First-principles data

Calculations on a P-on-Zn substitution in zincblende zinc telluride (1 in 16) with OFR2 yield a net spin moment of the cell of 1 μB and a largest spin moment on one atom of 0.244 μB.